DFT results

* OH-bearing a-SiO<sub>2</sub> + 2.8 HF(ads)/nm² in a rearranged geometry, removal of one surface atom as H2O(g), 1.45 nm² cell: HSE06//r2SCAN+rVV10 (remark: not checked against measurements; a rebuilt layer, which a real surface needn't reach; an upper bound; one patch of a glass that a learned potential made) ΔE<sub>rem</sub> (minimum over sites found, any ligands supplied by the surface) 0.43 eV
* interstitial H in amorphous InGaZnO4 of low density (4.75 g/cm³), charge -1, with H bonded to In at 1.73 Å, and 3.16 Å from the nearest O: r2SCAN (remark: a learned potential made the glass; this method's wavenumbers just missed their lab check) highest harmonic wavenumber of H 1770 cm^-1, net charge on H by Bader partitioning -0.35 e